Calculated properties

Formula & Space group & System & experiment & Theory & Remark & Result \\
\hline
iron gallium phosphide Fe5GaP & P4/mmm & neutral iron-on-phosphorus antisite, 28-atom supercell, elemental reference states & - & HSE06 & doubtful: it includes the strain energy of another functional's geometry & E_form 2.32 eV \\
Zr2RhPt3Si4 & P-4m2 & neutral Si vacancy (site 3 of 3), 40-atom cell & - & r2SCAN+SOC & - & density of states within about 0.4 eV of the Fermi energy 0.327 states/eV per atom \\
Ti4In3 & P63/m & - & - & r2SCAN+D3(BJ)-ATM & - & density of states within about 0.4 eV of the Fermi energy 0.938 states/eV per atom \\
alpha-B & R-3m & (10-11) surface, 8.0 Å film & - & CHGNet 0.3.0 (machine-learned potential) & - & γ_surf 1.10 J/m2 \\
SrPd2GeP & I4mm & substitutional lithium impurity at the palladium site, 1 of 10 replaced & - & PBEsol & - & substitution energy E_sub 0.06 eV \\
strontium copper oxide SrCu2O3 & Cmmm & substitutional titanium impurity at the strontium site, 1 of 6 replaced & - & HSE06 & - & largest atomic spin magnetic moment 0.713 Bohr magnetons \\
intermetallic LaNiCuAl2 & P4/nmm & - & - & PBEsol & - & lowest zone-centre optic mode frequency (negative when imaginary) 45.67 cm-1 \\
intermetallic Co8Al7W & Fd-3m & large pair separation & - & r2SCAN & - & density of states within about 0.4 eV of the Fermi energy 0.443 states/eV per atom; spin polarization around the Fermi energy 43.84 %; total spin moment ms of the cell 6.994 Bohr magnetons; largest atomic spin magnetic moment 0.703 Bohr magnetons; pair interaction energy E_int (negative values indicate attraction) -0.159 eV \\
GaAlIn4P3Sb3 & Pmm2 & - & - & r2SCAN & - & polycrystalline transverse sound velocity 2.519 km/s; elastic Debye temperature θD 274.7 K \\
Zr2WSi2 & P4/mbm & (100) surface, 6.7 Å film & - & HSE06 & - & density of states within about 0.2 eV of the Fermi energy 0.683 states/eV per atom \\
intermetallic Ti4Mo (001) surface & P21/m & film 8.0 angstroms in thickness & - & r2SCAN & - & density of states within about 0.2 eV of the Fermi energy 1.654 states/eV per atom \\
Hf2Ti2Se7Te & Pm & 2D sheet, layer count 2 & - & rVV10 & - & WF 5.33 eV \\
BaH2I2O7 & C2/c & substitutional bromine impurity at the oxygen site (site 4 of 4), 1 of 14 replaced & - & mBEEF & - & largest atomic spin magnetic moment 0.369 Bohr magnetons \\
Mg2SiO4 & Cmc21 & substitutional chromium impurity at the silicon site, 1 of 6 replaced & - & PBEsol & doubtful: two programs disagree under PBEsol & largest atomic spin magnetic moment 1.688 Bohr magnetons \\
intermetallic YRh2Ga2 & P4/nmm & - & - & PBEsol & - & mean atomic volume 17.4 Å³ per atom \\
c-Zr3N4 & - & neutral fluorine interstitial defect, supercell of 28 atoms, under zirconium-rich conditions & - & PBEsol & - & E_form 1.26 eV \\
intermetallic PrSn2 & Cmmm & - & - & HSE06 & - & density of states within about 0.2 eV of the Fermi energy 0.372 states/eV per atom; spin polarization around the Fermi energy -1.25 %; largest atomic spin magnetic moment 2.035 Bohr magnetons \\
LiNbO3-type ZnTiO3 & R3c & substitutional iron impurity at the titanium site, 1 of 8 replaced & - & HSE06 & - & calculated energy gap between occupied and unoccupied states 2.287 eV; total spin moment ms of the cell 2 Bohr magnetons; largest atomic spin magnetic moment 2.146 Bohr magnetons \\
B4PAsSb2 & R3m & (11-20) surface, 5.2 Å film & - & LDA & - & WF 5.31 eV \\
Al2CS (110) surface & I-42d & film 7.1 angstroms in thickness & - & PBEsol & - & E_vac − E_VBM 5.28 eV \\
Ir2S3 & Pbcn & (010) surface, 9.0 Å film & - & HSE06 & - & calculated smallest valence-to-conduction band gap at the same k-point 0.839 eV \\
Zr2InAl & P4/mmm & (110) surface, 8.6 Å film & - & r2SCAN & - & γ_surf 1.45 J/m2 \\
CsKPb2Bi2 & Cm & - & - & HSEsol & - & density of states within about 0.4 eV of the Fermi energy 0.086 states/eV per atom \\
K2VCl3F & Immm & substitutional bromine impurity at the chlorine site (next to 1 V), 1 of 15 replaced & - & r2SCAN & not the ground state & substitution energy E_sub 0.41 eV \\
vanadium oxide V3O7 & Pmmn & neutral vacancy on the vanadium sublattice (8-fold site), supercell of 40 atoms, under oxygen-rich conditions & - & rVV10 & - & E_form -0.12 eV \\
intermetallic FeCoPt (110) surface & I4mm & film 7.6 angstroms in thickness & - & HSEsol & - & WF 4.71 eV \\
Ba2CdZnO2S2 (11-20) surface & P3m1 & film 10.2 angstroms in thickness & - & HSE06 & - & average nearest-neighbor distance 2.210 angstrom; z_max − z_min of the slab's atomic positions 8.587 angstrom; shortest interatomic distance 1.838 angstrom \\
intermetallic La2Pd3Zn6 & P-62m & - & - & PBEsol & - & C33 109.2 GPa; C44 19.16 GPa; Poisson's ratio νH in the Hill approximation 0.390; speed of sound (longitudinal, polycrystalline) 3.736 km/s; polycrystalline transverse sound velocity 1.587 km/s; elastic Debye temperature θD 201.9 K \\
Cu2ZnI4 & I-42m & - & - & r2SCAN+D3(BJ)-ATM & - & mean atomic volume 30.6 Å³ per atom \\
Zr3Ni4BiAsSb2 & I222 & - & - & HSE06 & - & calculated bandgap energy 0.70 eV \\
intermetallic RuZn3 (100) surface & I4/mmm & film 3.7 angstroms in thickness & - & r2SCAN & - & γ_surf 1.64 J/m2 \\
B-Ta2O5 & - & - & Ta2O5 (phase not stated): band gap = 3.85 eV (crystalline) & vdW-DF2 & - & calculated widest band gap in the vicinity of the Fermi level 3.162 eV; calculated energy gap between occupied and unoccupied states 3.162 eV \\